{"compound": "Σ5(310) W GB co-doped with Cl (interstitial position 1) and S (open substitutional position) in a cell 2 times the base size", "method": "r²SCAN", "GB segregation energy E_seg per defect [eV]": -2.61, "excess free volume [Å]": 1.16, "resistance-area product [fΩ m²]": 1.894}
{"compound": "a Σ7(123) grain boundary in W with F in hole 1 and O in hole 3, in a 2-fold cell", "method": "PET-MAD (a learned potential)", "GB segregation energy E_seg per defect [eV]": -3.42, "excess free volume [Å]": 0.560}
{"compound": "Σ = 13 (510) molybdenum grain boundary with O inserted in cavity 1 and a second O in place of the loosely packed Mo atom", "method": "PET-MAD (a learned potential)", "GB segregation energy E_seg per defect [eV]": -2.14, "excess free volume [Å]": 1.31}
{"compound": "Σ13(320) grain boundary in copper with one sulfur atom occupying interstice 1 and another replacing the host atom at the compressed site", "method": "PET-MAD (a learned potential)", "GB segregation energy E_seg per defect [eV]": -0.642, "excess free volume [Å]": 1.63}
{"compound": "Σ3(111) grain boundary in Ir with H at interstitial site 1 and substitutional C at the tight site", "method": "PET-MAD (a learned potential)", "GB segregation energy E_seg per defect [eV]": -0.533, "GB energy [J m⁻²]": -2.60, "excess free volume [Å]": 1.39}
{"compound": "Σ = 7 (111) twist boundary in iridium with O occupying interstice 1", "method": "PET-MAD (a learned potential)", "GB segregation energy E_seg per defect [eV]": -0.0861, "GB energy [J m⁻²]": 0.801, "excess free volume [Å]": 0.235}
{"compound": "Σ19(331) Cu GB with V_Cu at the large-volume site", "method": "PET-MAD (a learned potential)", "GB segregation energy E_seg per defect [eV]": -1.19, "excess free volume [Å]": 0.263}
{"compound": "a Σ27(115) grain boundary in Ir with P for its roomy atom", "method": "PET-MAD (a learned potential)", "GB segregation energy E_seg per defect [eV]": -1.19, "excess free volume [Å]": 0.796}
{"compound": "Σ3(111) grain boundary in Cu with C in hole 1 and its roomy atom taken out and S for its tight atom, in a 4-fold cell", "method": "r²SCAN (our DFT code, on a learned potential's structure, mesh ang: 32)", "GB segregation energy E_seg per defect [eV]": -0.318, "GB energy [J m⁻²]": 0.177}
{"compound": "N-doped W Σ9(114) grain boundary (interstitial site 1)", "method": "PET-MAD (a learned potential)", "GB segregation energy E_seg per defect [eV]": -2.22, "GB energy [J m⁻²]": 0.726, "excess free volume [Å]": 0.420}
{"compound": "Σ3 (110) twist grain boundary in Mo with a vacancy at the tight site", "method": "PET-MAD (a learned potential)", "GB segregation energy E_seg per defect [eV]": -0.265, "excess free volume [Å]": 0.533}
{"compound": "Cu Σ11(113) with O_i at GB site 1", "method": "LDA (Quantum ESPRESSO, on a learned potential's structure)", "GB segregation energy E_seg per defect [eV]": -0.675, "GB energy [J m⁻²]": -0.678}